First-principles data

Within r²SCAN+SOC, a neutral Pt-on-Cu antisite in PtAgCuAl9 (P4mm) (48-atom cell, from the pure elements) (remark: doubtful: it includes the strain energy of another functional's geometry) is found to have a formation energy of -1.80 eV.

Within DFT (r2SCAN), a neutral Al-site vacancy (next to 6 Al, 2 Cu and 4 Ta) in Ta2CuAl5 (P4/mmm, No. 123) (32-atom supercell, elemental reference states) is found to have a formation energy of 2.99 eV.

Within SevenNet-0 (machine-learned potential), a neutral F-site vacancy in Rb2PdF2Cl2 (Pmm2, No. 25) (28-atom supercell, elemental reference states) is found to have a formation energy of 2.79 eV.

A neutral N interstitial defect in Cr8Co (I4/mmm, No. 139) (27-atom host supercell, Co-rich regime) was studied in DFT (r2SCAN) (remark: doubtful), where its formation energy equals -0.35 eV.

Within SCAN+rVV10, a neutral S-site vacancy (site 3 of 3) in a sheet of ordered SnTe0.25S1.75 (36-atom supercell, elemental reference states) (remark: doubtful: it includes the strain energy of another functional's geometry) is found to have a formation energy of 2.66 eV.

A neutral Sb interstitial in CaScSb (P4/nmm) (24-atom cell, from the pure elements) was studied in DFT (PBEsol), where its formation energy equals 2.04 eV.

Within hybrid DFT (HSE06), a neutral Pt-site vacancy (12-fold site) in CaPt3P (C2/m, No. 12) (30-atom supercell, elemental reference states) (remark: doubtful: it includes the strain energy of another functional's geometry) is found to have a formation energy of 1.56 eV.

Within DFT (PBEsol), a neutral In antisite on the As site (next to 1 Al and 3 In) in ordered In0.5Al0.5As0.5Sb0.5 (P3m1, No. 156) (32-atom supercell, elemental reference states) (remark: doubtful) is found to have a formation energy of 1.96 eV.

A neutral In-site vacancy in Sc2InN3 (Pmmm, No. 47) (24-atom supercell, elemental reference states) was studied in SOGGA11, where its formation energy equals 5.86 eV.

A neutral N-site vacancy in InGaNAs (Pmm2, No. 25) (32-atom supercell, elemental reference states) was studied in DFT (PBEsol), where its formation energy equals -0.46 eV.

A neutral W-site vacancy (site 2 of 3) in VW5N6 (P-6m2, No. 187) (48-atom supercell, elemental reference states) was studied in DFT (r2SCAN) (remark: doubtful), where its formation energy equals -2.86 eV.

Within MS0, a neutral Zn-site vacancy in LiNbO3-type ZnPbO3 (R3c, No. 161) (40-atom supercell, elemental reference states) (remark: doubtful: it includes the strain energy of another functional's geometry) is found to have a formation energy of 5.41 eV.